First-principles data

## w-aluminium nitride, Mn dopant on an Al site, charge 0, spin 2, about C3v symmetry, nucleus: N with 3 Al at 1.86 to 1.89 Å and 1 Mn at 1.99 Å, 1.99 Å from the atom with the most spin, mean of 3 alike
r²SCAN on HSE06 geometries results
C_Q(¹⁴N): 0.61 MHz
atomic spin population (Voronoi partitioning): 0.081 electrons